Computed values

Q: What does binary-encounter-Bethe (BEB) theory on Hartree-Fock orbitals with an ωB97M-V threshold give for gaseous ZrF4(PMe3) (name: tetrafluoro(trimethylphosphine)zirconium) (remark: not checked against measurements; Hartree-Fock's electronic state may differ from DFT's)?
A: The total electron impact ionisation cross-section at 70 eV is 17.2 Å², the total electron impact ionisation cross-section at 100 eV is 17.6 Å², the total electron impact ionisation cross-section at 200 eV is 15.1 Å², the total electron impact ionisation cross-section at 500 eV is 9.43 Å² and the total electron impact ionisation cross-section at 1000 eV is 5.87 Å².

Q: What does binary-encounter-Bethe (BEB) theory on Hartree-Fock orbitals with an ωB97M-V threshold give for gaseous Mg(SMe)2 (name: bis(methanethiolato)magnesium) (remark: not checked against measurements)?
A: The total electron impact ionisation cross-section at 70 eV is 16.7 Å², the total electron impact ionisation cross-section at 100 eV is 15.5 Å², the total electron impact ionisation cross-section at 200 eV is 11.6 Å², the total electron impact ionisation cross-section at 500 eV is 6.49 Å² and the total electron impact ionisation cross-section at 1000 eV is 3.85 Å².

Task: estimate the binary-encounter-Bethe (BEB) theory on Hartree-Fock orbitals with an ωB97M-V threshold result for gaseous GeHEt3 (name: triethylgermane) (remark: not checked against measurements).
Answer: total electron impact ionisation cross-section at 70 eV 20.7 Å², total electron impact ionisation cross-section at 100 eV 19.9 Å², total electron impact ionisation cross-section at 200 eV 15.5 Å², total electron impact ionisation cross-section at 500 eV 8.93 Å² and total electron impact ionisation cross-section at 1000 eV 5.37 Å²

Task: estimate the binary-encounter-Bethe (BEB) theory on Hartree-Fock orbitals with an ωB97M-V threshold result for gaseous Al(OAc) (name: (acetato)aluminium) (remark: not checked against measurements).
Answer: total electron impact ionisation cross-section at 70 eV 9.62 Å², total electron impact ionisation cross-section at 100 eV 9.43 Å², total electron impact ionisation cross-section at 200 eV 7.62 Å², total electron impact ionisation cross-section at 500 eV 4.56 Å² and total electron impact ionisation cross-section at 1000 eV 2.79 Å²

Q: What does binary-encounter-Bethe (BEB) theory on Hartree-Fock orbitals with an ωB97M-V threshold give for gaseous GaMe2Et (name: ethyldimethylgallium) (remark: not checked against measurements)?
A: The total electron impact ionisation cross-section at 70 eV is 14.8 Å², the total electron impact ionisation cross-section at 100 eV is 14.4 Å², the total electron impact ionisation cross-section at 200 eV is 11.5 Å², the total electron impact ionisation cross-section at 500 eV is 6.85 Å² and the total electron impact ionisation cross-section at 1000 eV is 4.23 Å².

Q: What does binary-encounter-Bethe (BEB) theory on Hartree-Fock orbitals with an ωB97M-V threshold give for gaseous RuH(CO)3 (name: tricarbonylhydridoruthenium) (remark: not checked against measurements; Hartree-Fock's electronic state may differ from DFT's)?
A: The total electron impact ionisation cross-section at 70 eV is 12.7 Å², the total electron impact ionisation cross-section at 100 eV is 13.0 Å², the total electron impact ionisation cross-section at 200 eV is 11.0 Å², the total electron impact ionisation cross-section at 500 eV is 6.87 Å² and the total electron impact ionisation cross-section at 1000 eV is 4.27 Å².

Q: What does binary-encounter-Bethe (BEB) theory on Hartree-Fock orbitals with an ωB97M-V threshold give for gaseous MoH2F (name: fluorodihydridomolybdenum) (remark: not checked against measurements; Hartree-Fock's electronic state may differ from DFT's)?
A: The total electron impact ionisation cross-section at 70 eV is 6.48 Å², the total electron impact ionisation cross-section at 100 eV is 6.45 Å², the total electron impact ionisation cross-section at 200 eV is 5.36 Å², the total electron impact ionisation cross-section at 500 eV is 3.29 Å² and the total electron impact ionisation cross-section at 1000 eV is 2.04 Å².

Q: What does binary-encounter-Bethe (BEB) theory on Hartree-Fock orbitals with an ωB97M-V threshold give for gaseous PHEt (name: ethylhydridophosphorus) (remark: not checked against measurements)?
A: The total electron impact ionisation cross-section at 70 eV is 9.63 Å², the total electron impact ionisation cross-section at 100 eV is 9.15 Å², the total electron impact ionisation cross-section at 200 eV is 6.99 Å², the total electron impact ionisation cross-section at 500 eV is 3.98 Å² and the total electron impact ionisation cross-section at 1000 eV is 2.38 Å².

Task: estimate the binary-encounter-Bethe (BEB) theory on Hartree-Fock orbitals with an ωB97M-V threshold result for gaseous MoBr2 (name: molybdenum dibromide) (remark: not checked against measurements; Hartree-Fock's electronic state may differ from DFT's).
Answer: total electron impact ionisation cross-section at 70 eV 12.8 Å², total electron impact ionisation cross-section at 100 eV 12.0 Å², total electron impact ionisation cross-section at 200 eV 9.20 Å², total electron impact ionisation cross-section at 500 eV 5.25 Å² and total electron impact ionisation cross-section at 1000 eV 3.15 Å²

Task: estimate the binary-encounter-Bethe (BEB) theory on Hartree-Fock orbitals with an ωB97M-V threshold result for gaseous ZnEt2 (name: diethylzinc (DEZ)) (remark: not checked against measurements).
Answer: total electron impact ionisation cross-section at 70 eV 14.3 Å², total electron impact ionisation cross-section at 100 eV 14.0 Å², total electron impact ionisation cross-section at 200 eV 11.3 Å², total electron impact ionisation cross-section at 500 eV 6.91 Å² and total electron impact ionisation cross-section at 1000 eV 4.30 Å²

Q: What does binary-encounter-Bethe (BEB) theory on Hartree-Fock orbitals with an ωB97M-V threshold give for gaseous Zr(NHMe)(OMe)3 (name: trimethoxo(methylamido)zirconium) (remark: not checked against measurements; Hartree-Fock's electronic state may differ from DFT's)?
A: The total electron impact ionisation cross-section at 70 eV is 21.9 Å², the total electron impact ionisation cross-section at 100 eV is 21.8 Å², the total electron impact ionisation cross-section at 200 eV is 18.0 Å², the total electron impact ionisation cross-section at 500 eV is 10.8 Å² and the total electron impact ionisation cross-section at 1000 eV is 6.65 Å².

Task: estimate the binary-encounter-Bethe (BEB) theory on Hartree-Fock orbitals with an ωB97M-V threshold result for gaseous FeBr2(CO)2 (name: dibromodicarbonyliron) (remark: not checked against measurements; Hartree-Fock's electronic state may differ from DFT's).
Answer: total electron impact ionisation cross-section at 70 eV 15.4 Å², total electron impact ionisation cross-section at 100 eV 15.1 Å², total electron impact ionisation cross-section at 200 eV 12.3 Å², total electron impact ionisation cross-section at 500 eV 7.44 Å² and total electron impact ionisation cross-section at 1000 eV 4.59 Å²

Task: estimate the binary-encounter-Bethe (BEB) theory on Hartree-Fock orbitals with an ωB97M-V threshold result for gaseous Si(SiH3)F2 (name: difluoro(silyl)silicon) (remark: not checked against measurements).
Answer: total electron impact ionisation cross-section at 70 eV 8.43 Å², total electron impact ionisation cross-section at 100 eV 8.31 Å², total electron impact ionisation cross-section at 200 eV 6.77 Å², total electron impact ionisation cross-section at 500 eV 4.09 Å² and total electron impact ionisation cross-section at 1000 eV 2.51 Å²

Q: What does binary-encounter-Bethe (BEB) theory on Hartree-Fock orbitals with an ωB97M-V threshold give for gaseous Ir(SiH3)(CO) (name: carbonyl(silyl)iridium) (remark: not checked against measurements; Hartree-Fock's electronic state may differ from DFT's)?
A: The total electron impact ionisation cross-section at 70 eV is 13.6 Å², the total electron impact ionisation cross-section at 100 eV is 13.1 Å², the total electron impact ionisation cross-section at 200 eV is 10.4 Å², the total electron impact ionisation cross-section at 500 eV is 6.15 Å² and the total electron impact ionisation cross-section at 1000 eV is 3.74 Å².

Q: What does binary-encounter-Bethe (BEB) theory on Hartree-Fock orbitals with an ωB97M-V threshold give for gaseous SiMe3(OMe) (name: methoxytrimethylsilane) (remark: not checked against measurements)?
A: The total electron impact ionisation cross-section at 70 eV is 15.8 Å², the total electron impact ionisation cross-section at 100 eV is 15.5 Å², the total electron impact ionisation cross-section at 200 eV is 12.3 Å², the total electron impact ionisation cross-section at 500 eV is 7.25 Å² and the total electron impact ionisation cross-section at 1000 eV is 4.39 Å².

Q: What does binary-encounter-Bethe (BEB) theory on Hartree-Fock orbitals with an ωB97M-V threshold give for gaseous CMe (name: methylcarbon) (remark: not checked against measurements)?
A: The total electron impact ionisation cross-section at 70 eV is 4.96 Å², the total electron impact ionisation cross-section at 100 eV is 4.81 Å², the total electron impact ionisation cross-section at 200 eV is 3.79 Å², the total electron impact ionisation cross-section at 500 eV is 2.21 Å² and the total electron impact ionisation cross-section at 1000 eV is 1.33 Å².